Calculated properties

r2SCAN meta-GGA gives tetragonal Ni4Zn (110) (space group #87) (11.7 Å film) a magnetic moment per atom of 0.45 μB per atom.

r2SCAN+rVV10 gives the (10-10) surface of Ru3Ir2Co (space group P-3m1) (9.2 Å film) a magnetic moment per atom of 0.47 μB per atom.

r2SCAN meta-GGA predicts that orthorhombic Co2Ge (space group #62) has a magnetic moment per atom of 0.57 μB per atom.

HSE03 predicts that tetragonal Hf2TiCrN4 (space group #119) has a magnetic moment per atom of 0.40 μB per atom.

DFT (PBEsol) predicts that tetragonal CeTeCl (space group #129) has a magnetic moment per atom of 0.33 μB per atom.

DFT-LDA predicts that the (11-20) surface of PdNi3 (space group R-3m) (5.1 Å film) has a magnetic moment per atom of 0.62 μB per atom.

optPBE-vdW gives tetragonal Nb4CrN5 (space group #87) a magnetic moment per atom of 0.26 μB per atom.

DFT (PBEsol) gives monoclinic Fe4Pd3Ni (010) (space group #12) (4.1 Å film) a magnetic moment per atom of 1.71 μB per atom.